First-principles data

formula & space group & system & method & remark & surface energy per unit area [J/m2] \\
\hline
(11-20) trigonal PdCo2NiGe2 surface & #156 & slab thickness = 6.0 Å & DFT (PBEsol) & - & 1.76 \\
(101) tetragonal Mn2Co4Ga2C surface & #139 & slab thickness = 12.6 Å & HSE06 hybrid DFT & doubtful: it includes the strain energy of another functional's geometry & 1.30 \\